Formula & Symmetry & Theory & ε(0) \\
\hline
monazite-type BiPO4 & P2_1/c, monoclinic & r2SCAN & 46.1 \\
BaSb2O6 & P-31m & r2SCAN & 9.3 \\